{"compound": "the aqueous reaction SiF3(SiH2CH3) + H2O2 → SiF3(OSiH2CH3) + H2O", "system": "undissociated molecules at 1 mol/L in pure water, no explicit solvent", "method": "LC-ωPBE-D3(BJ)/SMD//B3LYP-D4", "remark": "checked against only a few measurements", "change in Gibbs energy on reaction at 25 °C [kJ/mol]": -534.7}
{"compound": "the aqueous reaction SiF3(OSiF3) + H3PO4 → SiF3(OP(O)(OH)2) + SiF3(OH)", "system": "undissociated molecules at 1 mol/L in pure water, no explicit solvent", "method": "ωB97M-V/SMD//B3LYP-D4", "remark": "checked against only a few measurements", "change in Gibbs energy on reaction at 25 °C [kJ/mol]": 9.2, "change in electronic energy on reaction [kJ/mol]": 10.4}
{"compound": "formation of SnF3Cl and Sn(OH)4 from HCl and Sn(OH)3(OSnF3) in aqueous solution", "system": "undissociated molecules at 1 mol/L in pure water, no explicit solvent", "method": "PBE0-D3(BJ)/SMD//B3LYP-D4", "remark": "checked against only a few measurements", "change in Gibbs energy on reaction at 25 °C [kJ/mol]": -52.7}
{"compound": "reaction between HF and Si(OH)3(OSiF(OH)2) in water yielding two equivalents of SiF(OH)3", "system": "undissociated molecules at 1 mol/L in pure water, no explicit solvent", "method": "ωB97M-V/SMD//B3LYP-D4", "remark": "checked against only a few measurements; the continuum hydrates HF too weakly", "change in Gibbs energy on reaction at 25 °C [kJ/mol]": -32.3, "change in electronic energy on reaction [kJ/mol]": -20.5}
{"compound": "formation of H2O and SiF2(OH)(OOH) from H2O2 and SiF2(OH)2 in aqueous solution", "system": "undissociated molecules at 1 mol/L in pure water, no explicit solvent", "method": "ωB97M-V/SMD//B3LYP-D4", "remark": "checked against only a few measurements", "change in Gibbs energy on reaction at 25 °C [kJ/mol]": 35.2, "change in electronic energy on reaction [kJ/mol]": 23.4}
{"compound": "aqueous transformation of the reactants H2O and In(OH)2(NHInCl2(H2O))(H2O) into the products In(OH)2(NH2)(H2O) and InCl2(OH)(H2O)", "system": "undissociated molecules at 1 mol/L in pure water, no explicit solvent", "method": "DLPNO-CCSD(T)/CBS//B3LYP-D4 plus ωB97M-V/SMD solvation", "remark": "checked against only a few measurements", "change in Gibbs energy on reaction at 25 °C [kJ/mol]": 9.5}
{"compound": "the aqueous reaction H2O2 + SiF2(OH)(NHSiH3) → SiH3(NH2) + SiF2(OH)(OOH)", "system": "undissociated molecules at 1 mol/L in pure water, no explicit solvent", "method": "r2SCAN-D4/SMD//B3LYP-D4", "remark": "checked against only a few measurements", "change in Gibbs energy on reaction at 25 °C [kJ/mol]": -3.3}
{"compound": "the aqueous reaction H2O2 + ZrF3(OSi(OH)3) → ZrF3(OOH) + Si(OH)4", "system": "undissociated molecules at 1 mol/L in pure water, no explicit solvent", "method": "DLPNO-CCSD(T)/CBS//B3LYP-D4 plus ωB97M-V/SMD solvation", "remark": "checked against only a few measurements", "change in Gibbs energy on reaction at 25 °C [kJ/mol]": -1.6}